r2SCAN meta-GGA gives orthorhombic Hf6ZrAl (Amm2) a 400–700 nm absorption cross section per volume of a sphere in water in the small-particle limit of 17 μm²/μm³ and a 700–1350 nm absorption cross section per volume of a sphere in water in the small-particle limit of 4.4 μm²/μm³.